Simulation summary

HSE06+D3(BJ) predicts that monoclinic TiSnTaS6 (Cm) has a density of states within about 0.2 eV of the Fermi energy of 0.207 states/eV per atom.
rev-vdW-DF2 predicts that hexagonal MgGa (P-6m2) has a density of states within about 0.2 eV of the Fermi energy of 0.360 states/eV per atom and an average electron speed at the Fermi level of 12.49 10⁵ m/s.
WC predicts that the tetragonal Ba2La4Sb3O2(101) surface (I4/mmm) (4.8 Å film) has a density of states within about 0.2 eV of the Fermi energy of 1.085 states/eV per atom.
HSE06 predicts that hexagonal Mg3Y3Zn2Al (P-62m) has a density of states within about 0.2 eV of the Fermi energy of 0.396 states/eV per atom.
GGA-PBEsol gives the (010) surface of Zr5C4N (Immm) (9.3 Å film) a density of states within about 0.2 eV of the Fermi energy of 0.241 states/eV per atom.
r²SCAN predicts that the orthorhombic Pd3InSn2(110) surface (Cmcm) (12.2 Å film) has a density of states within about 0.2 eV of the Fermi energy of 0.470 states/eV per atom.
LDA predicts that the (110) surface of MnCo4Ga5 (P4/mmm) (7.9 Å film) has a density of states within about 0.2 eV of the Fermi energy of 0.853 states/eV per atom, a spin polarization P close to the Fermi level of -2.87 % and a maximum site-projected spin moment of 3.126 μ_B.
r²SCAN predicts that the tetragonal BaFe2Se4(100) surface (I4/m) (3.8 Å film) has a density of states within about 0.2 eV of the Fermi energy of 0.362 states/eV per atom, a spin polarization P close to the Fermi level of 61.41 % and a maximum site-projected spin moment of 2.743 μ_B.
GGA-PBEsol gives a (100)-oriented film of BaAgCuSb2 (about 7 Å thick (on the ordered crystal's own axes), with Li for the outermost Cu) a density of states within about 0.2 eV of the Fermi energy of 0.471 states/eV per atom.
GGA-PBEsol gives the tetragonal Ti4CrN5(110) surface (I4/mmm) (8.4 Å film) (remark: not the ground state) a density of states within about 0.2 eV of the Fermi energy of 0.395 states/eV per atom, a spin polarization P close to the Fermi level of -12.59 % and a maximum site-projected spin moment of 2.505 μ_B.
GGA-PBEsol predicts that the tetragonal Zr5Mo(101) surface (P4/mmm) (12.7 Å film) (remark: doubtful: the cells may differ in a second way, such as a distortion that only some of them made, so their differences needn't come from the stated change) has a density of states within about 0.2 eV of the Fermi energy of 1.277 states/eV per atom.
HSE06 predicts that rhombohedral AgMnSe2 (R3m) (remark: not the ground state) has a density of states within about 0.2 eV of the Fermi energy of 0.284 states/eV per atom, a spin polarization P close to the Fermi level of 99.98 % and a maximum site-projected spin moment of 4.171 μ_B.
r²SCAN gives the tetragonal Sc5FeZn4(110) surface (P4/mmm) (9.1 Å film) a density of states within about 0.2 eV of the Fermi energy of 0.796 states/eV per atom, a spin polarization P close to the Fermi level of -33.68 % and a maximum site-projected spin moment of 2.837 μ_B.
HSE06 predicts that the tetragonal CaMgGa3(100) surface (I-4m2) (8.5 Å film) (remark: doubtful) has a density of states within about 0.2 eV of the Fermi energy of 0.301 states/eV per atom.
r²SCAN gives the orthorhombic IrAgGe2(100) surface (Pmn21) (7.4 Å film) a density of states within about 0.2 eV of the Fermi energy of 0.355 states/eV per atom.
HSE06 gives a (101)-oriented film of Ta3WRu2 (about 9 Å thick ({310} on the underlying cubic axes)) a density of states within about 0.2 eV of the Fermi energy of 0.524 states/eV per atom.